Computed values

monoclinic indium gallium aluminum nitride InGa3Al2N6 (space group #8), neutral Al on the Ga site (site 1 of 3), 24-atom cell by GGA-PBE -> average outward relaxation of the first-neighbor shell around the defect -0.053 Å, max. displacement of host atoms 0.058 Å
tetragonal ordered BeTe0.5Se0.5 (space group #115) by PW91 -> mean high-frequency relative permittivity 6.817, orientationally averaged refractive index in the long-wavelength limit 2.611
SnSi2CGe2 (space group Imm2), (100) surface, 5.6 Å film by LDA -> DOS near E_F (about ±0.2 eV) 0.312 states/eV per atom
cadmium indium aluminum sulfide CdInAlS4, neutral missing S atom (next to 3 Cd and 1 In) in a sheet, 28-atom cell by GGA-PBE (remark: doubtful) -> electron affinity (EA) 4.03 eV
tetragonal Bi1 Cu1 O1 Te1 (space group #129), (100) face, 4.0 Å film by r²SCAN -> electron affinity (EA) 3.67 eV
tetragonal ordered HgSe0.5S0.5 (space group #115) by LDA -> cell volume per atom 26.4 Å3/atom
rhombohedral S1 Sb2 Se1 Te1 (space group #160), free-standing 2D crystal, 1 layer by PBE+D3(BJ) -> theoretical band-gap energy 0.95 eV
GaTe (space group R3m), sheet, 3 layers by HSE06@PBE (remark: doubtful) -> electron affinity (EA) 3.91 eV
rhombohedral elemental bismuth (space group #166), (0001) face, 7.8 Å film by GGA-PBEsol (remark: doubtful) -> WF 4.21 eV; vs measured: Bi (α-As type, R-3m): work function = 4.3 eV
rhombohedral indium copper oxide InCu3O2 (space group #166) by GGA-PBEsol -> cell volume per atom 15.3 Å3/atom
monoclinic ordered Hf0.5Zr0.5S2 (space group #12), free-standing 2D crystal, 2 layers by r2SCAN+D3(BJ) -> IP 6.72 eV
theta-aluminum(III) oxide by GGA-PBEsol -> theoretical widest DOS gap near the Fermi level E_F 4.536 eV, theoretical occupied-unoccupied gap 4.536 eV; vs measured: band gap = 7.4 eV (θ)
trigonal rubidium thallium tin fluoride RbTlSnF6 (space group #156), (11-20) face, 9.3 Å film by HSE -> theoretical lowest direct band-gap energy E_dir 6.215 eV
MnP-type zirconium monotelluride (space group #62), (001) face, 7.0 Å film by GGA-PBE -> avg. NN distance r_NN 2.898 Å, vertical distance between the film's topmost and bottommost nuclei 5.905 Å, separation of the closest pair of atoms 2.877 Å
orthorhombic Pd1 Pt3 Si2 Sn2 Ti4 (space group #35) by r²SCAN -> theoretical band-gap energy 0.91 eV
tetragonal PdZnAl4 intermetallic (space group #97), (100) face, 12.4 Å film by LDA -> theoretical band-gap energy 0.00 eV
rhombohedral Br3 F3 In2 Rb2 (space group #160) by PBEsol0 -> theoretical band-gap energy 3.82 eV
cubic aluminium antimonide by GGA-PBE -> bulk modulus 50 GPa; vs measured: bulk modulus = 59 GPa (polycrystal, 298 K)
cubic tin difluoride (SnF2) (space group #225), (111) face, 16.7 Å film by HSE06@PBE -> theoretical lowest direct band-gap energy E_dir 4.355 eV
monoclinic TiNb2Al8 intermetallic (space group #12) by r2SCAN+rVV10 (remark: doubtful: it includes the strain energy of another functional's geometry) -> formation energy referenced to the C2/m phases of Nb3Al8 and Ti3Al8 5.733 meV per atom
ordered MoSe0.5S0.5Te, free-standing 2D crystal by GLLB-SC -> m_e* 0.64 m₀
B1 lithium chloride, (001) face, 7.7 Å film by PET-OMAD-S+D3(BJ) (machine-learned potential) -> E_surf 0.40 J m⁻²
MoPt2 (space group Immm), (001) surface, 12.4 Å film by MEAM (force field) -> E_surf 2.66 J m⁻²
rhombohedral ordered Mg0.5Zn0.5O (space group #160), neutral missing Mg atom, 28-atom cell by GGA-PBEsol -> average outward relaxation of the first-neighbor shell around the defect 0.210 Å, max. displacement of host atoms 0.217 Å
rhombohedral cadmium metatitanate, (10-11) face, 8.7 Å film by GGA-PBEsol -> IP 6.22 eV
monoclinic indium gallium aluminum nitride InGa2Al3N6 (space group #8) by GGA-PBEsol -> cell volume per atom 11.5 Å3/atom
monoclinic ordered Sc0.4In0.2Al0.4N (space group #12), (100) face, 17.6 Å film by GGA-PBEsol -> IP 3.98 eV
Al (space group Fm-3m), (111) surface, 7.0 Å film by r²SCAN (remark: doubtful) -> DOS near E_F (about ±0.2 eV) 0.307 states/eV per atom
monoclinic ordered Ga0.25Al0.75 (space group #12), Ga-site Zn, 1 in 9 by GGA-PBE -> DOS near E_F (about ±0.4 eV) 0.385 states/eV per atom
Cd2HgF6 (space group Immm), (100) surface, 3.8 Å film by PBE+D3 -> theoretical lowest direct band-gap energy E_dir 2.775 eV
NbWSe4 (space group P-6m2), As substituting for Se (next to 3 W), 1 in 16 by r2SCAN+D3(BJ) -> DOS near E_F (about ±0.4 eV) 0.507 states/eV per atom
hexagonal Cu1 Ga2 N4 Si1 (space group #187), Si-site Sb, 1 in 4 by LDA -> DOS near E_F (about ±0.4 eV) 0.104 states/eV per atom